Simulation summary

According to r²SCAN+rVV10, tetragonal Sr₄PbSe₅ (I4/m, #87) has a 6s-projected electron count per Pb site in the occupied bands of 2.0, a DOS-weighted average of E − E_VBM over occupied Pb 6s states of -6.81 eV, a 6p-projected electron count per Pb site in the occupied bands of 1.7, a 4p-projected electron count per Se site in the occupied bands of 5.3 and a DOS-weighted average of E − E_VBM over occupied Se 4p states of -1.49 eV.
According to r2SCAN meta-GGA, hexagonal Y₃Mg₃PtCuGa (P6̄, #174) has a 4s-projected electron count per Ga site in the occupied bands of 1.3, a normalized first moment of the occupied Ga 4s projected density of states about EF of -6.24 eV, a 4p-projected electron count per Ga site in the occupied bands of 2.9 and a normalized first moment of the occupied Ga 4p projected density of states about EF of -1.65 eV.
According to r2SCAN meta-GGA, YbAlB4 (Pbam) has a 5d-projected electron count per Yb site in the occupied bands of 2.0, a normalized first moment of the occupied Yb 5d projected density of states about EF of -5.13 eV, a 4f-projected electron count per Yb site in the occupied bands of 13.6, a normalized first moment of the occupied Yb 4f projected density of states about EF of -0.47 eV, a 3p-projected electron count per Al site in the occupied bands of 1.5 and a normalized first moment of the occupied Al 3p projected density of states about EF of -6.47 eV.
At the r2SCAN meta-GGA level, monoclinic Ba₂AgBiO₆ (C2/m, #12) shows a 6p-projected electron count per Bi site in the occupied bands of 1.1, a DOS-weighted average of E − E_VBM over occupied Bi 6p states of -3.81 eV, a 2p-projected electron count per O site in the occupied bands of 5.1 and a DOS-weighted average of E − E_VBM over occupied O 2p states of -1.65 eV.
At the r²SCAN+rVV10 level, trigonal CsRbSn₂Bi₂ (P3m1, #156) shows a 5p-projected electron count per Cs site in the occupied bands of 5.9, a DOS-weighted average of E − E_VBM over occupied Cs 5p states of -10.11 eV, a 4p-projected electron count per Rb site in the occupied bands of 6.0, a DOS-weighted average of E − E_VBM over occupied Rb 4p states of -12.57 eV, a 5s-projected electron count per Sn site in the occupied bands of 1.7 and a DOS-weighted average of E − E_VBM over occupied Sn 5s states of -6.83 eV.
According to r²SCAN+rVV10, monoclinic NaBiCuBr₅ (C2/c, #15) has a 6s-projected electron count per Bi site in the occupied bands of 2.0, a DOS-weighted average of E − E_VBM over occupied Bi 6s states of -10.73 eV, a 6p-projected electron count per Bi site in the occupied bands of 2.0, a 3d-projected electron count per Cu site in the occupied bands of 9.8, a DOS-weighted average of E − E_VBM over occupied Cu 3d states of -0.61 eV and a 4p-projected electron count per Br site in the occupied bands of 5.5.
According to r²SCAN+U, triclinic BiMnO(AsO₄) (P1̄, #2) has a 4s-projected electron count per As site in the occupied bands of 0.5, a DOS-weighted average of E − E_VBM over occupied As 4s states of -9.68 eV, a 4p-projected electron count per As site in the occupied bands of 1.2, a DOS-weighted average of E − E_VBM over occupied As 4p states of -6.05 eV, a 2p-projected electron count per O site in the occupied bands of 5.0 and a DOS-weighted average of E − E_VBM over occupied O 2p states of -3.77 eV.
According to r²SCAN+U, orthorhombic Ni₂PaTeO₈ (Cmmm, #65) has a 5s-projected electron count per Te site in the occupied bands of 0.7, a normalized first moment of the occupied Te 5s projected density of states about EF of -9.90 eV, a 5p-projected electron count per Te site in the occupied bands of 1.2, a normalized first moment of the occupied Te 5p projected density of states about EF of -5.85 eV, a 2p-projected electron count per O site in the occupied bands of 4.9 and a normalized first moment of the occupied O 2p projected density of states about EF of -2.78 eV.
According to r2SCAN meta-GGA, hexagonal YCo₃B₂ (P6/mmm, #191) has a 4d-projected electron count per Y site in the occupied bands of 2.2, a normalized first moment of the occupied Y 4d projected density of states about EF of -2.80 eV, a 3d-projected electron count per Co site in the occupied bands of 7.8, a normalized first moment of the occupied Co 3d projected density of states about EF of -2.13 eV, a 2p-projected electron count per B site in the occupied bands of 2.6 and a normalized first moment of the occupied B 2p projected density of states about EF of -3.89 eV.
At the r²SCAN+U level, triclinic Eu₂CuGe₄O₁₂ (P1̄, #2) shows a 5d-projected electron count per Eu site in the occupied bands of 1.1, a DOS-weighted average of E − E_VBM over occupied Eu 5d states of -2.96 eV, a 4f-projected electron count per Eu site in the occupied bands of 6.2, a DOS-weighted average of E − E_VBM over occupied Eu 4f states of -0.95 eV, a 3d-projected electron count per Cu site in the occupied bands of 9.2 and a DOS-weighted average of E − E_VBM over occupied Cu 3d states of -3.24 eV.
According to r2SCAN meta-GGA, Y6IrGe2 (P-62m) has a 4d-projected electron count per Y site in the occupied bands of 2.0, a normalized first moment of the occupied Y 4d projected density of states about EF of -1.87 eV, a 5d-projected electron count per Ir site in the occupied bands of 8.0, a normalized first moment of the occupied Ir 5d projected density of states about EF of -2.79 eV, a 4s-projected electron count per Ge site in the occupied bands of 1.4 and a normalized first moment of the occupied Ge 4s projected density of states about EF of -8.41 eV.
At the r2SCAN meta-GGA level, monoclinic Ni₄ZnSi (C2/m, #12) shows a 3d-projected electron count per Ni site in the occupied bands of 9.0, a normalized first moment of the occupied Ni 3d projected density of states about EF of -1.96 eV, a 3d-projected electron count per Zn site in the occupied bands of 10, a normalized first moment of the occupied Zn 3d projected density of states about EF of -7.47 eV, a 3p-projected electron count per Si site in the occupied bands of 3.1 and a normalized first moment of the occupied Si 3p projected density of states about EF of -5.31 eV.
At the r2SCAN meta-GGA level, trigonal CaBiRhO₆ (P3̄1c, #163) shows a 2p-projected electron count per O site in the occupied bands of 4.9 and a normalized first moment of the occupied O 2p projected density of states about EF of -2.90 eV.
At the r2SCAN meta-GGA level, Chevrel phase YbMo₆Se₈ shows a 5d-projected electron count per Yb site in the occupied bands of 1.6, a 4f-projected electron count per Yb site in the occupied bands of 13.6, a normalized first moment of the occupied Yb 4f projected density of states about EF of -0.63 eV, a 4d-projected electron count per Mo site in the occupied bands of 5.2, a normalized first moment of the occupied Mo 4d projected density of states about EF of -2.46 eV and a 4p-projected electron count per Se site in the occupied bands of 4.4.
At the r²SCAN+rVV10 level, monoclinic Cs₈O₃I₂ (C2/m, #12) shows a 5p-projected electron count per Cs site in the occupied bands of 5.9, a DOS-weighted average of E − E_VBM over occupied Cs 5p states of -8.70 eV, a 2p-projected electron count per O site in the occupied bands of 5.4, a DOS-weighted average of E − E_VBM over occupied O 2p states of -0.29 eV, a 5p-projected electron count per I site in the occupied bands of 5.7 and a DOS-weighted average of E − E_VBM over occupied I 5p states of -2.83 eV.
At the r2SCAN meta-GGA level, monoclinic Ac₃Si₂O₇Cl₃ (P2₁, #4) shows a 6d-projected electron count per Ac site in the occupied bands of 1.1, a DOS-weighted average of E − E_VBM over occupied Ac 6d states of -2.29 eV, a 5f-projected electron count per Ac site in the occupied bands of 0.4, a DOS-weighted average of E − E_VBM over occupied Ac 5f states of -1.75 eV, a 3p-projected electron count per Si site in the occupied bands of 0.9 and a DOS-weighted average of E − E_VBM over occupied Si 3p states of -3.72 eV.